the reaction RuO(dmpd)* → RuO* + dmpd* on Ru(10-11), dmpd: 2,4-dimethylpentadienyl
functional: rev-vdW-DF2
remark: this method puts whole depositions too far uphill
surface reaction energy ΔE, each adsorbate in its own cell: -0.31 eV

H-covered Si(001)-2×1, reaction SiH2(g) + H* → SiH3* (insertion in a surface bond) at a surface Si atom, surface cell area 2.36 nm²
functional: rev-vdW-DF2//r²SCAN+rVV10
remark: not checked against measurements; a structure isn't fully relaxed
E_rxn (product vs. separated reactants): -2.75 eV

elementary step Ta(NH)I₂* → Ta(NH)I* + I* on the N-terminated (101̄1) surface of ε-phase TaN
functional: r²SCAN+rVV10//rev-vdW-DF2
remark: this method puts whole depositions too far uphill
surface reaction energy ΔE, each adsorbate in its own cell: -0.11 eV

bare TiSi₂ (C54) (001), reaction Hf(NEtMe)4 → C12H31HfN4* + H* (by C-H scission, with further changes of bonds; Hf(NEtMe)4 = tetrakis(ethylmethylamido)hafnium), 1.57 nm² surface unit cell
functional: rev-vdW-DF2//r²SCAN+rVV10
remark: not checked against measurements; other bonds change too; the slab has a lower form
reaction energy to the adsorbed products, relative to the separated reactants: -2.22 eV

the reaction CHCHCHCC* → CHCHCH* + C2* on Si-terminated PtSi(011) (axes b < a < c)
functional: rev-vdW-DF2
remark: not checked against measurements; the surface itself rearranges
surface reaction energy ΔE, each adsorbate in its own cell: 1.13 eV

the reaction Si2* → 2 Si* on Si-terminated Mo3Si(110)
functional: RPBE//rev-vdW-DF2
remark: not checked against measurements
surface reaction energy ΔE, each adsorbate in its own cell: 0.05 eV

surface reaction (CH₃)₃CN(a) → CH₃C(CH₂)(CH₃)N(a) + H(a) on the Si termination of hexagonal MoSi₂(101̄1)
functional: rev-vdW-DF2
remark: not checked against measurements
surface reaction energy ΔE, each adsorbate in its own cell: 0.22 eV

*Al(CH₃)I₂ → *Al(CH₃)I + *I over Cu(111)
functional: RPBE//rev-vdW-DF2
remark: this method puts whole depositions too far uphill; a bond is so stretched that an adsorbate may be little more than its pieces
surface reaction energy ΔE, each adsorbate in its own cell: -0.01 eV